scalar-relativistic r2SCAN run on isolated neutral Mo–Tl atom pair, lowest electronic state found, relative to the separate atoms (remark: not checked against measurements) finished: potential energy of interaction with the atoms 0.9 Å apart = 451.9 eV, potential energy of interaction with the atoms 1 Å apart = 283.8 eV